Computed values

rev-vdW-DF2 gives Hf2TiS6 (space group #162) a V/N of 20.9 A^3/atom.